First-principles data

According to r2SCAN+rVV10, a hexagonal La(0001)/rhombohedral NiTiO3(0001) stack has a shortest interatomic distance across the interface of 2.29 Å.